Calculated properties

We ran DFT-PBE on HfPbSi2O8 (Pmmm, #47) and found that its directionally averaged hole effective mass (harmonic mean) is 2.195 m_0.